Simulation summary

Formula & Space group & Case & Method & Surface formation energy with respect to the bulk and H$_{2}$ molecules [J/m2] \\
\hline
zinc-blende SnC & F-43m & (110) surface, 9.0 Å film, hydrogen-capped & SevenNet-0 (machine-learned potential) & -0.106 \\